Calculated properties

## vapor-phase conversion of MoO(CH3)3Cl and Al(CH3)3 into MoO(CH3)4 and Al(CH3)2Cl by exchange of ligands
CCSD(T)//ωB97X-D3(BJ) results
remark: not checked against measurements
ΔH_rxn at 298 K: 8.2 kJ mol⁻¹

## the gas-phase ligand exchange TaH3(CH3O)2 + BH3 → TaH4(CH3O) + BH2OCH3
PBE0-D3(BJ)//ωB97X-D3(BJ) results
remark: not checked against measurements
ΔH_rxn at 298 K: 49.1 kJ mol⁻¹

## gas-phase protolysis Mo((CH3)3CN)2(N(CH3)2)2 + CH3CH(CH3)OH → Mo(CH3CH(CH3)O)((CH3)3CN)2(N(CH3)2) + HN(CH3)2
ωB97M-V//ωB97X-D3(BJ) results
remark: this method missed its lab check on transition metals' reaction enthalpies
ΔH_rxn at 298 K: -34.4 kJ mol⁻¹
ΔG_rxn (100 °C, 1 bar): -24.7 kJ mol⁻¹
ΔG_rxn (200 °C, 1 bar): -22.0 kJ mol⁻¹
ΔG_rxn (300 °C, 1 bar): -19.3 kJ mol⁻¹
ΔG_rxn (400 °C, 1 bar): -16.5 kJ mol⁻¹

## gas-phase reaction ScH2Cl + H2 → ScH3 + HCl
PW6B95-D3(BJ)//ωB97X-D3(BJ) results
remark: the same calculation in ωB97M-V missed its lab check on transition metals' reaction enthalpies
ΔH_rxn at 298 K: 223.5 kJ mol⁻¹

## gas-phase oxidative addition Ru(chd)(CO)2 + HBr → RuH(chd)Br(CO)2, chd: 1,3-cyclohexadiene
PBE0-D3(BJ)//ωB97X-D3(BJ) results
remark: the same calculation in ωB97M-V missed its lab check on transition metals' reaction enthalpies; the path may end in a higher isomer of the product
ΔH_rxn at 298 K: -121.7 kJ mol⁻¹

## the gas-phase protolysis Zr(NH2)2Cl2 + NH3 → Zr(NH2)3Cl + HCl
PBE0-D3(BJ)//ωB97X-D3(BJ) results
remark: the same calculation in ωB97M-V missed its lab check on transition metals' reaction enthalpies
ΔH_rxn at 298 K: 97.1 kJ mol⁻¹

## gas-phase reaction TaF5 + HBr → TaBrF4 + HF
ωB97M-V//ωB97X-D3(BJ) results
remark: this method missed its lab check on transition metals' reaction enthalpies
ΔH_rxn at 298 K: 38.1 kJ mol⁻¹
ΔG_rxn (100 °C, 1 bar): 36.4 kJ mol⁻¹
ΔG_rxn (200 °C, 1 bar): 36.1 kJ mol⁻¹
ΔG_rxn (300 °C, 1 bar): 35.7 kJ mol⁻¹
ΔG_rxn (400 °C, 1 bar): 35.4 kJ mol⁻¹

## the gas-phase protolysis HfFI3 + HI → HfI4 + HF
ωB97M-V//ωB97X-D3(BJ) results
remark: this method missed its lab check on transition metals' reaction enthalpies
ΔH_rxn at 298 K: 43.8 kJ mol⁻¹
ΔG_rxn (100 °C, 1 bar): 53.3 kJ mol⁻¹
ΔG_rxn (200 °C, 1 bar): 56.4 kJ mol⁻¹
ΔG_rxn (300 °C, 1 bar): 59.5 kJ mol⁻¹
ΔG_rxn (400 °C, 1 bar): 62.8 kJ mol⁻¹

## ligand-exchange reaction SiF4 + Si(CH3)3[N(CH3)2] → SiF3N(CH3)2 + SiF(CH3)3 in the gas phase
r2SCAN-D4//ωB97X-D3(BJ) results
remark: not checked against measurements
ΔH_rxn at 298 K: -33.1 kJ mol⁻¹

## gas-phase silylation Hf(N(CH3)2)3Cp + Si2H6 → Hf(N(CH3)2)2(SiH3)Cp + SiH3N(CH3)2
PBE0-D3(BJ)//ωB97X-D3(BJ) results
remark: not checked against measurements
ΔH_rxn at 298 K: 24.7 kJ mol⁻¹

## gas-phase reaction SiHCl(CH3)2 + HCl → SiHCl2CH3 + CH4
PW6B95-D3(BJ)//ωB97X-D3(BJ) results
ΔH_rxn at 298 K: -98.1 kJ mol⁻¹

## vapor-phase conversion of IrF6 and GeH4 into IrHF5 and GeH3F by exchange of ligands
PBE0-D3(BJ)//ωB97X-D3(BJ) results
remark: not checked against measurements; strong spin-orbit coupling is left out
ΔH_rxn at 298 K: -61.4 kJ mol⁻¹

## the gas-phase protolysis SiH2I2 + H2O2 → SiH2IOOH + HI
CCSD(T)//ωB97X-D3(BJ) results
ΔH_rxn at 298 K: -13.1 kJ mol⁻¹

## vapor-phase conversion of WOF4 and Al(C2H5)3 into WO(C2H5)F3 and Al(C2H5)2F by exchange of ligands
PW6B95-D3(BJ)//ωB97X-D3(BJ) results
remark: not checked against measurements
ΔH_rxn at 298 K: -79.4 kJ mol⁻¹

## vapor-phase conversion of WO2Cl2 and GeH4 into WH(O)2Cl and GeH3Cl by exchange of ligands
CCSD(T)//ωB97X-D3(BJ) results
remark: not checked against measurements
ΔH_rxn at 298 K: 63.7 kJ mol⁻¹

## the gas-phase protolysis Ta(CH3)3Cl2 + PH3 → Ta(CH3)3(PH2)Cl + HCl
CCSD(T)//ωB97X-D3(BJ) results
remark: the same calculation in ωB97M-V missed its lab check on transition metals' reaction enthalpies
ΔH_rxn at 298 K: 144.4 kJ mol⁻¹

## NiCl2 + HBr → NiHBrCl2 (gas phase, oxidative addition)
r2SCAN-D4//ωB97X-D3(BJ) results
remark: the same calculation in ωB97M-V missed its lab check on transition metals' reaction enthalpies; spin-contaminated; a species has a lower, rearranged form
ΔH_rxn at 298 K: 129.3 kJ mol⁻¹

## gas-phase abstraction Ru(acac)3 + H → Ru(CH3C(O)CHC(CH2)O)(acac)2 + H2, acac: acetylacetonate
ωB97M-V//ωB97X-D3(BJ) results
remark: this method missed its lab check on transition metals' reaction enthalpies
ΔH_rxn at 298 K: -40.5 kJ mol⁻¹
ΔG_rxn (100 °C, 1 bar): -46.3 kJ mol⁻¹
ΔG_rxn (200 °C, 1 bar): -48.2 kJ mol⁻¹
ΔG_rxn (300 °C, 1 bar): -50.3 kJ mol⁻¹
ΔG_rxn (400 °C, 1 bar): -52.4 kJ mol⁻¹

## gas-phase reaction Ga(C2H5)2(CH3O) + CH3OH → Ga(C2H5)(CH3O)2 + C2H6
ωB97M-V//ωB97X-D3(BJ) results
ΔH_rxn at 298 K: -77.4 kJ mol⁻¹
ΔG_rxn (100 °C, 1 bar): -72.9 kJ mol⁻¹
ΔG_rxn (200 °C, 1 bar): -71.4 kJ mol⁻¹
ΔG_rxn (300 °C, 1 bar): -69.7 kJ mol⁻¹
ΔG_rxn (400 °C, 1 bar): -68.0 kJ mol⁻¹

## vapor-phase conversion of In(C2H5)2F and Zn(C2H5)2 into In(C2H5)3 and Zn(C2H5)F by exchange of ligands
r2SCAN-D4//ωB97X-D3(BJ) results
remark: not checked against measurements
ΔH_rxn at 298 K: 13.4 kJ mol⁻¹

## InCl3 + (CH3)3CNH2 → In((CH3)3CNH)Cl2 + HCl (protonolysis, gas phase)
r2SCAN-D4//ωB97X-D3(BJ) results
ΔH_rxn at 298 K: 82.6 kJ mol⁻¹

## gas-phase reaction NbF3I2 + HI → NbF2I3 + HF
PBE0-D3(BJ)//ωB97X-D3(BJ) results
remark: the same calculation in ωB97M-V missed its lab check on transition metals' reaction enthalpies
ΔH_rxn at 298 K: 19.7 kJ mol⁻¹

## gas-phase abstraction Mo(PhMe)2 + OH → Mo(cyclo[C(CH2)CHCHCHCHCH])(PhMe) + H2O
PBE0-D3(BJ)//ωB97X-D3(BJ) results
remark: the same calculation in ωB97M-V missed its lab check on transition metals' reaction enthalpies
ΔH_rxn at 298 K: -122.6 kJ mol⁻¹

## ligand exchange V(N(CH3)2)4 + AlH3 → VH(N(CH3)2)3 + AlH2(N(CH3)2) in the gas phase
r2SCAN-D4//ωB97X-D3(BJ) results
remark: not checked against measurements
ΔH_rxn at 298 K: 2.0 kJ mol⁻¹

## gas-phase silylation Ni(CH2CHCH2)Cp + Si2Cl6 → Ni(SiCl3)Cp + SiCl3CH2CHCH2
PW6B95-D3(BJ)//ωB97X-D3(BJ) results
remark: not checked against measurements; a ground state's spin is unsure
ΔH_rxn at 298 K: 18.7 kJ mol⁻¹

## vapor-phase conversion of SiH2I2 and TiCl4 into SiHClI2 and TiHCl3 by exchange of ligands
PW6B95-D3(BJ)//ωB97X-D3(BJ) results
remark: not checked against measurements
ΔH_rxn at 298 K: 84.6 kJ mol⁻¹

## the gas-phase oxygen transfer Mo(CH2CHCHCH2)2 + N2O → MoO(CH2CHCHCH2)2 + N2
r2SCAN-D4//ωB97X-D3(BJ) results
remark: the same calculation in ωB97M-V missed its lab check on transition metals' reaction enthalpies
ΔH_rxn at 298 K: -389.0 kJ mol⁻¹

## the gas-phase abstraction Rh(EtCp)(chd) + OH → Rh(cyclo[C(CHCH3)CHCHCHCH])(chd) + H2O, chd: 1,3-cyclohexadiene
r2SCAN-D4//ωB97X-D3(BJ) results
remark: the same calculation in ωB97M-V missed its lab check on transition metals' reaction enthalpies
ΔH_rxn at 298 K: -132.6 kJ mol⁻¹

## gas-phase reaction SiBr3Cl + HCl → SiBr2Cl2 + HBr
PBE0-D3(BJ)//ωB97X-D3(BJ) results
ΔH_rxn at 298 K: -4.5 kJ mol⁻¹

## gas-phase protolysis Ru(Me-amd)2(CO)2 + CH3CH(CH3)OH → Ru(CH3CH(CH3)O)(Me-amd)(CO)2 + HMe-amd, HMe-amd: N,N'-dimethylacetamidine, Me-amd: N,N'-dimethylacetamidinate
ωB97M-V//ωB97X-D3(BJ) (ωB97X-V for some structures) results
remark: this method missed its lab check on transition metals' reaction enthalpies
ΔH_rxn at 298 K: 113.0 kJ mol⁻¹
ΔG_rxn (100 °C, 1 bar): 108.0 kJ mol⁻¹
ΔG_rxn (200 °C, 1 bar): 105.8 kJ mol⁻¹
ΔG_rxn (300 °C, 1 bar): 103.4 kJ mol⁻¹
ΔG_rxn (400 °C, 1 bar): 100.9 kJ mol⁻¹

## the gas-phase reaction WCl5 + Si(OSiH3)3 → WCl4 + SiCl(OSiH3)3, second reactant: a molecular model of an E′ centre, which is a threefold Si with an unpaired electron; surface modeled: silica
CCSD(T)//ωB97X-D3(BJ) results
remark: not checked against measurements; strong spin-orbit coupling is left out
ΔH_rxn at 298 K: -240.6 kJ mol⁻¹

## the gas-phase protolysis TaBr5 + H2O2 → Ta(OOH)Br4 + HBr
PW6B95-D3(BJ)//ωB97X-D3(BJ) results
remark: the same calculation in ωB97M-V missed its lab check on transition metals' reaction enthalpies
ΔH_rxn at 298 K: -18.2 kJ mol⁻¹